With hybrid DFT (HSE06), we obtain for a Fe_C center in cubic diamond (carbon) (total magnetic moment 0 μB for q = 0 and 1 μB for q = -1) (remark: the carrier changes its orbital on the way; such barriers missed their lab check, and real ones can be far lower) an electron capture barrier from Marcus theory (initial charge state 0) of 1.23 eV.
Calculations on gaseous MoCp2H⁺ (triplet, cation of: bis(cyclopentadienyl)hydridomolybdenum) with PBE0-D3(BJ)//ωB97X-D3(BJ) (remark: the singlet is spin-contaminated, so the true gap is probably about twice this) yield an electronic energy of the singlet state with respect to the triplet state of 0.31 eV.